formula; symmetry; system; theory; remark; result
amorphous InGaZnO4 (cooled at 3 K/ps); -; O atom (bonded to 1 In, 2 Ga and 1 Zn at 1.93 to 2.40 Å), defect-free, quenched sample 4; HSE06 on r2SCAN geometries; "such values missed their lab check; a learned potential made the glass"; ¹⁷O QCC (C_Q) -2.76 MHz
H-terminated Si0.5Ge0.5(100)-(2×1) surface with one H per dimer atom; -; etch step (*Ge)2(*SiH)GeF + HF(g) → (*Ge)2GeF2 + *SiH2 (HF breaking the Ge-Si dimer bond), 1.22 nm² surface cell; ωB97M-V//r2SCAN+rVV10; "not checked against measurements; one random arrangement of the alloy"; "adsorption energy E_ads prior to reaction, with negative values for exothermic adsorption -0.45 eV; reaction energy from the separated reactants to the product -0.85 eV"
a-InGaZnO (In:Ga:Zn = 2:1:2); -; "Zn atom (neighbours O at 1.91, 1.99, 1.99 and 2.01 Å; nearest metal Zn at 2.83 Å; 3.65 Å from the defect) at interstitial H (charge +1; as a hydroxyl; nearest metals Zn at 2.5 Å, Zn at 2.5 Å, Zn at 2.5 Å, In at 2.6 Å and In at 2.7 Å)"; r2SCAN meta-GGA; "not checked against measurements; a learned potential made the glass; the structure isn't a minimum in HSE06; without the cell's charged background, about 0.2 eV higher per unit of positive charge; with the core hole its sign may differ"; "initial-state ΔBE(Zn 1s) vs. the Zn mean in the defect-free film 0.00 eV; change in the atom's initial-state Zn 1s binding energy on introducing the defect 0.17 eV"
α-AlF3; -; Cu interstitial; r2SCAN meta-GGA; "the spin is unsure; a lower state may be missing"; "no. of unpaired e⁻ (charge +2) 1; no. of unpaired e⁻ (charge +1) 0.0; no. of unpaired e⁻ (charge 0) 1; no. of unpaired e⁻ (charge -1) 0.0; on-site magnetic moment of Cu in the +2 charge state, integrated over the PAW sphere 0.81 μB; on-site magnetic moment of Cu in the 0 charge state, integrated over the PAW sphere 0.33 μB"
[MoO3(C6H4O2)]²⁻(aq); -; "distorted trigonal bipyramidal, singlet, ligand bound by 2 phenolic O; ligand, in any protonation state: catecholate"; B3LYP-D4/C-PCM with no outer waters; -; largest harmonic vibrational wave number ν̃ 3190 cm^-1
Ru; P63/mmc; free-standing 0.49 nm diameter [0001] nanowire, 6 atoms per repeat; r2SCAN meta-GGA; "not checked against measurements; magnetic here, unlike the bulk, perhaps spuriously"; "excess energy with respect to bulk at 0 K 2.236 eV per atom; excess energy normalized by the nominal surface area at 0 K 3.26 J/m^2"
OH(ads) on CoSi2(110), mixed Co–Si termination; -; surface cell area 1.21 nm²; rev-vdW-DF2; "not checked against measurements; lies above a mixture of thinner and denser layers in rev-vdW-DF2"; "mean formation energy per adsorbate at 4.9 per nm², against H2O(g) and H2(g) -0.91 eV; mean formation energy per adsorbate at 6.6 per nm², against H2O(g) and H2(g) -0.88 eV"
NbNi3; Pmmn; setting with a shortest and b longest; r2SCAN + Boltzmann transport with electron-phonon scattering; this method missed its lab check; "phonon-limited electrical resistivity along a at 295 K 21.1 μΩ·cm; ρb(295 K), phonon-limited 19.2 μΩ·cm; phonon-limited electrical resistivity along c at 295 K 44.2 μΩ·cm; phonon-limited ρ (295 K, from direction-averaged σ) 24.5 μΩ·cm; electron mean free path λ at 295 K, from the ρλ product and the phonon-limited resistivity 5.40 nm"
a-InGaZnO (In:Ga:Zn = 5:1:3); -; "In atom (bonded to 5 O; 2.73 Å from the defect) at interstitial H (charge +1; as a hydroxyl; nearest metals In at 2.6 Å, Zn at 2.6 Å, In at 2.6 Å, In at 2.6 Å and In at 2.7 Å)"; HSE06 on r2SCAN geometries; "such values missed their lab check, which had only other elements; a learned potential made the glass"; ¹¹⁵In C_Q 212 MHz
Si dangling bond (two Si and one O back bonds) near the interface of HfO2 on Si(001) with a SiO2 interlayer; -; 0.6 Å into the Si from interface 1, the upper (001) face of Si against SiO2, total charge 0, reaction: Si• + NH3 → Si-NH2 + H; LC-ωPBE + transition-state theory with a kT/h prefactor; "one path at one site in one model; the bonds that change differ from those named; the released atom ends up bonded, not free; may include a change elsewhere in the stack; the products have a lower arrangement; not checked against measurements"; "log10(k_rev/s⁻¹) with zero-point energy correction at 125 °C -0.3; log10(k_rev/s⁻¹) with zero-point energy correction at 400 °C 5.3"
clean (110) surface of tungsten in comparison with amorphous SiO2 bearing 4.1 OH per square nanometer; -; "initial uptake of (cyclopentadienyl)tris(dimethylamido)hafnium after the inhibitor benzenethiol (100 Pa; a full layer wherever it stays), 10 Pa precursor partial pressure"; transition-state theory on optB88-vdW//r2SCAN+rVV10 (no better than guessing on published processes); "r2SCAN+rVV10 missed its lab check on sticking probabilities; first steps on ideal surfaces, not a film's selectivity; one patch of a glass that a learned potential made; the slab has a lower form; this approach missed its lab check on selectivity; uptake on W(110) is rough"; "log10 of the relative uptake rate on W(110) versus SiO2 at 150 °C -6.1; log10 of the relative uptake rate on W(110) versus SiO2 at 250 °C -7.0; log10 of the relative uptake rate on W(110) versus SiO2 at 350 °C -7.6"
the gas-phase reaction GeMe2(NMe2)2 → GeMe2(NMe2) + NMe2; -; -; a collision-limit estimate on r2SCAN-D4//PBE0-D3(BJ); not checked against measurements; "log10 of an upper bound on the high-pressure rate constant in s⁻¹ at 200 °C -9.7; log10 of an upper bound on the high-pressure rate constant in s⁻¹ at 300 °C -4.5; log10 of an upper bound on the high-pressure rate constant in s⁻¹ at 400 °C -0.8"